First-principles data

U₃Fe₂PtGa₃ in P-6 was studied in PBEsol (remark: doubtful), where its ΔEf equals -0.31 eV/atom.
Within r²SCAN, ordered PbS₀.₆Se₀.₄ in C2/m is found to have a ΔEf of -0.68 eV/atom.
Within SevenNet-0 (machine-learned potential), BaCuSn in C2/m (remark: doubtful: it relaxed to a cell whose proportions differ from the given one's by over 8%) is found to have a ΔEf of -0.47 eV/atom.
Within WC, VNbO₄ in Pbcn (remark: doubtful: it includes the strain energy of another functional's geometry) is found to have a ΔEf of -2.68 eV/atom.
Within rev-vdW-DF2, BaSn₅Te₆ in C2/m (remark: doubtful: it includes the strain energy of another functional's geometry) is found to have a ΔEf of -0.54 eV/atom.
Within r²SCAN, BaCaZnAs₂ in Cmc2₁ is found to have a ΔEf of -1.20 eV/atom.
ordered Ba₀.₅Sr₀.₅Te in R3m was studied in r2SCAN+D4, where its ΔEf equals -2.01 eV/atom.
Within MACE-MPA-0 (machine-learned potential), CdHfTiO₅ in Cmc2₁ is found to have a ΔEf of -2.87 eV/atom.
Y₃GaAl₃N₇ in Cm was studied in vdW-DF (remark: doubtful: it includes the strain energy of another functional's geometry), where its ΔEf equals -1.37 eV/atom.
Nb3W3Mo2 in Immm was studied in r2SCAN+D3(BJ)-ATM, where its ΔEf equals -0.08 eV/atom.
Sr₃Zn₂Sn₂ in Immm was studied in PET-OMat-S (machine-learned potential), where its ΔEf equals -0.50 eV/atom.
Within OFR2, TiV₃O₆ in R3 (remark: doubtful: it includes the strain energy of another functional's geometry) is found to have a ΔEf of -2.62 eV/atom.
Hf₆PdGa₂ in P-62m was studied in PBEsol, where its ΔEf equals -0.43 eV/atom.
PdRh₂Se₄ in Fd-3m was studied in r²SCAN, where its ΔEf equals -0.48 eV/atom.
Within r2SCAN+D3(BJ), CaTaNO2 in I4/mcm is found to have a ΔEf of -2.68 eV/atom.
Within HSE06, chromium aluminum carbide (Cr₂AlC) in R3m (remark: doubtful: it includes the strain energy of another functional's geometry) is found to have a ΔEf of 0.33 eV/atom.
Within r²SCAN, Y₄PdCu₂Zn in R-3m is found to have a ΔEf of -0.45 eV/atom.
A sheet of ZrSe3 in P21/m (1 layer) was studied in r2SCAN+D3(BJ), where its ΔEf equals -1.19 eV/atom.
Ag₂SnS₂Te in Cmc2₁ was studied in r2SCAN+rVV10+SOC (remark: doubtful: it includes the strain energy of another functional's geometry), where its ΔEf equals -0.25 eV/atom.
ordered YbNi₂As₁.₅P₀.₅ in Amm2 was studied in GAM, where its ΔEf equals -0.49 eV/atom.
Within PET-OMat-S (machine-learned potential), Pt₂CuIn in I4/mmm is found to have a ΔEf of -0.37 eV/atom.
Within r2SCAN+SOC, Y₂PtTe in R-3m (remark: doubtful: it includes the strain energy of another functional's geometry) is found to have a ΔEf of -1.43 eV/atom.
Within r2SCAN+rVV10, Pt2Se3S in P-3m1 (remark: doubtful: it includes the strain energy of another functional's geometry) is found to have a ΔEf of -0.46 eV/atom.
Within PET-OMat-S (machine-learned potential), MnPdCo₅Ni in Amm2 is found to have a ΔEf of 0.05 eV/atom.
Within PBEsol, KNa5P2 in P-6m2 is found to have a ΔEf of -0.26 eV/atom.
Ti₃GeC in Cmcm was studied in r2SCAN+SOC, where its ΔEf equals -0.89 eV/atom.
Within PBEsol, TaNb5Se24I2 in Cccm is found to have a ΔEf of -0.60 eV/atom.
Within PET-MAD-S 1.6 (machine-learned potential), ordered In₀.₈Ga₀.₂As in I4/m is found to have a ΔEf of -0.11 eV/atom.
Within PBEsol, YScRuAg in P4mm is found to have a ΔEf of -0.43 eV/atom.
Within PBEsol, Ti₂InS in R3m is found to have a ΔEf of -0.90 eV/atom.
TaCr2S6 in P-31m was studied in SevenNet-l3i5 (machine-learned potential) (remark: doubtful: it includes the strain energy of another functional's geometry), where its ΔEf equals -0.76 eV/atom.
Within LDA, NiAgCuAl4 in Pm (remark: doubtful: it includes the strain energy of another functional's geometry) is found to have a ΔEf of -0.15 eV/atom.